DFT-r2SCAN gives Ni₂TbGeP (No. 107) a density of 8.48 g/cm^3, an E_compound − E_competing phases of -3 meV per atom and a density of states at the Fermi level of 0.42 per eV per atom.
r2SCAN+rVV10 predicts that Nb₂Se₂S (No. 11) has a ΔH_f of -1.12 eV per atom.
As measured, Al2O3 (R-3c) has a band gap of 9.25 eV (sapphire). GW (G0W0@r2SCAN) gives α-Al₂O₃ (No. 167) (start: r²SCAN) a calculated VBM–CBM gap of 9.64 eV.
DFT-HSE06 predicts that Cu2ZnSiTe2S2 (C2) has a calculated lowest direct bandgap of 1.78 eV and a bandgap calculated with spin–orbit coupling (SOC) of 1.67 eV.
r2SCAN+rVV10 gives YSb₃Te₆ (No. 11) a density of 6.08 g/cm^3, an E_compound − E_competing phases of 33 meV per atom and a cohesive energy of the solid of 3.26 eV per atom.
DFT-r2SCAN gives the (112) surface of CaCu2Ge2 (I4/mmm) a specific surface energy of 1.04 J/m2.
optB86b-vdW gives CuLi₂P (No. 194) a ΔH_f of -0.58 eV per atom.
DFT-r2SCAN predicts that Ti₃GeC (No. 63) has a magnetic moment per atom of 0.00 μB/atom.